Task: estimate the r2SCAN meta-GGA result for La3SnO6 in R-3.
Answer: field gradient Vzz (La) 6.64 ×10²¹ V/m², field gradient's asymmetry (La) 0.80, quadrupole coupling size (La) 33.1 MHz and highest NQR line (La) 6.60 MHz

Task: estimate the r2SCAN meta-GGA result for Ca2MoN3 in C2/c.
Answer: field gradient Vzz (Mo) -11.1 ×10²¹ V/m², field gradient's asymmetry (Mo) 0.17, quadrupole coupling size (Mo) 5.91 MHz and highest NQR line (Mo) 1.76 MHz

Task: estimate the r2SCAN meta-GGA result for Ca2La3Ru in Immm.
Answer: field gradient Vzz (Ca) -0.89 ×10²¹ V/m², field gradient's asymmetry (Ca) 0.14, quadrupole coupling size (Ca) 0.877 MHz, highest NQR line (Ca) 0.188 MHz, field gradient Vzz (Ru) 1.31 ×10²¹ V/m² and field gradient's asymmetry (Ru) 0.00

Task: estimate the r2SCAN meta-GGA result for TaNbGe2As2 in P4mm.
Answer: field gradient Vzz (Ta) -18.2 ×10²¹ V/m², field gradient's asymmetry (Ta) 0.00, quadrupole coupling size (Ta) 1394 MHz, highest NQR line (Ta) 299 MHz, field gradient Vzz (Nb) -6.78 ×10²¹ V/m² and field gradient's asymmetry (Nb) 0.00

Task: estimate the r2SCAN+U result for Sr8CoFe7O24 in Pm-3m.
Answer: field gradient Vzz (Sr) -0.22 ×10²¹ V/m², field gradient's asymmetry (Sr) 0.18, quadrupole coupling size (Sr) 1.66 MHz, highest NQR line (Sr) 0.276 MHz, field gradient Vzz (Co) -19.3 ×10²¹ V/m² and field gradient's asymmetry (Co) 0.00

Q: What does r2SCAN meta-GGA give for Cu6Fe2SnS8 in P-4m2?
A: The field gradient Vzz (Sn) is -0.071 ×10²¹ V/m² and the field gradient's asymmetry (Sn) is 0.00.

Q: What does r2SCAN meta-GGA give for La8RuAg2 in C2/m?
A: The field gradient Vzz (Ru) is 14.7 ×10²¹ V/m², the field gradient's asymmetry (Ru) is 0.77, the quadrupole coupling size (Ru) is 163 MHz, the highest NQR line (Ru) is 44.8 MHz, the field gradient Vzz (Ag) is 5.76 ×10²¹ V/m² and the field gradient's asymmetry (Ag) is 0.28.

Task: estimate the r2SCAN meta-GGA result for YPtSi in I41md.
Answer: field gradient Vzz (Y) -1.57 ×10²¹ V/m², field gradient's asymmetry (Y) 0.24, field gradient Vzz (Si) 2.33 ×10²¹ V/m² and field gradient's asymmetry (Si) 0.37

Q: What does r2SCAN+rVV10 give for La2AuSb4 in P-4m2?
A: The field gradient Vzz (La) is -1.21 ×10²¹ V/m², the field gradient's asymmetry (La) is 0.97, the quadrupole coupling size (La) is 6.03 MHz and the highest NQR line (La) is 1.16 MHz.

Task: estimate the r2SCAN meta-GGA result for Fe2Co3Ni4 in C2/m.
Answer: field gradient Vzz (Fe) 0.17 ×10²¹ V/m² and field gradient's asymmetry (Fe) 1

Q: What does r2SCAN meta-GGA give for YPt4Ag in F-43m?
A: The field gradient Vzz (Y) is 0.00 ×10²¹ V/m² and the field gradient Vzz (Ag) is 0.00 ×10²¹ V/m².

Task: estimate the r2SCAN+U result for Fe4GeO8 in C2/m.
Answer: field gradient Vzz (Ge) -8.58 ×10²¹ V/m², field gradient's asymmetry (Ge) 0.61, quadrupole coupling size (Ge) 40.6 MHz and highest NQR line (Ge) 6.57 MHz

Q: What does r2SCAN meta-GGA give for LaAu3Sn2 in Immm?
A: The field gradient Vzz (La) is -2.44 ×10²¹ V/m², the field gradient's asymmetry (La) is 1, the quadrupole coupling size (La) is 12.2 MHz and the highest NQR line (La) is 2.33 MHz.

Task: estimate the r2SCAN meta-GGA result for Hf8C2O in C2/m.
Answer: field gradient Vzz (C) 1.68 ×10²¹ V/m², field gradient's asymmetry (C) 0.10, field gradient Vzz (O) -1.76 ×10²¹ V/m², field gradient's asymmetry (O) 0.10, quadrupole coupling size (O) 1.09 MHz and highest NQR line (O) 0.327 MHz

Q: What does r2SCAN+rVV10 give for Fr4TlSbCl12 in P4/mmm?
A: The field gradient Vzz (Fr) is -5.84 ×10²¹ V/m², the field gradient's asymmetry (Fr) is 0.35, the field gradient Vzz (Tl) is 3.40 ×10²¹ V/m², the field gradient's asymmetry (Tl) is 0.00, the field gradient Vzz (Sb) is -0.83 ×10²¹ V/m² and the field gradient's asymmetry (Sb) is 0.00.

Task: estimate the r2SCAN+rVV10 result for LaIn2AlS6 in C2/c.
Answer: field gradient Vzz (La) -14.7 ×10²¹ V/m², field gradient's asymmetry (La) 0.71, quadrupole coupling size (La) 73.5 MHz, highest NQR line (La) 14.9 MHz, field gradient Vzz (In) -9.34 ×10²¹ V/m² and field gradient's asymmetry (In) 0.37

Q: What does r2SCAN+rVV10 give for CH7N7O4 in Pc?
A: The field gradient Vzz (C) is 2.54 ×10²¹ V/m² and the field gradient's asymmetry (C) is 0.17.

Q: What does r2SCAN meta-GGA give for SrCuScSe3 in Cmcm?
A: The field gradient Vzz (Sr) is 1.55 ×10²¹ V/m², the field gradient's asymmetry (Sr) is 0.59, the quadrupole coupling size (Sr) is 11.4 MHz, the highest NQR line (Sr) is 1.85 MHz, the field gradient Vzz (Cu) is 0.73 ×10²¹ V/m² and the field gradient's asymmetry (Cu) is 0.54.

Task: estimate the r2SCAN meta-GGA result for CdAl2TeO6 in C2/c.
Answer: field gradient Vzz (Te) -35.5 ×10²¹ V/m² and field gradient's asymmetry (Te) 0.55

Task: estimate the r2SCAN meta-GGA result for DyMn6Ge6 in P6/mmm.
Answer: field gradient Vzz (Mn) -4.21 ×10²¹ V/m², field gradient's asymmetry (Mn) 0.73, quadrupole coupling size (Mn) 33.6 MHz and highest NQR line (Mn) 9.29 MHz

Q: What does r2SCAN meta-GGA give for Ni2PtZn4 in I4/mmm?
A: The field gradient Vzz (Ni) is -2.22 ×10²¹ V/m², the field gradient's asymmetry (Ni) is 0.47, the quadrupole coupling size (Ni) is 8.68 MHz, the highest NQR line (Ni) is 4.49 MHz, the field gradient Vzz (Zn) is 8.08 ×10²¹ V/m² and the field gradient's asymmetry (Zn) is 0.81.

Q: What does r2SCAN meta-GGA give for TaNb2Se4 in C2/m?
A: The field gradient Vzz (Ta) is -7.62 ×10²¹ V/m², the field gradient's asymmetry (Ta) is 0.47, the quadrupole coupling size (Ta) is 584 MHz, the highest NQR line (Ta) is 122 MHz, the field gradient Vzz (Nb) is 1.40 ×10²¹ V/m² and the field gradient's asymmetry (Nb) is 0.85.

Task: estimate the r2SCAN meta-GGA result for Y2ScP3 in I4/mmm.
Answer: field gradient Vzz (Y) 1.09 ×10²¹ V/m², field gradient's asymmetry (Y) 0.00, field gradient Vzz (Sc) -1.55 ×10²¹ V/m², field gradient's asymmetry (Sc) 0.00, quadrupole coupling size (Sc) 8.26 MHz and highest NQR line (Sc) 1.77 MHz

Task: estimate the r2SCAN meta-GGA result for CaNi6Sb4 in P-6m2.
Answer: field gradient Vzz (Ca) -1.29 ×10²¹ V/m², field gradient's asymmetry (Ca) 0.00, quadrupole coupling size (Ca) 1.27 MHz and highest NQR line (Ca) 0.273 MHz